| Crystal | Symmetry | System | Functional | Remark | Highest Γ-point phonon frequency [cm-1] |
|---|---|---|---|---|---|
| Ga3Al3TeSe2S3 | P31m, trigonal | -2% (0001) biaxial strain | HSE06+D3(BJ) | without LO-TO splitting | 453 |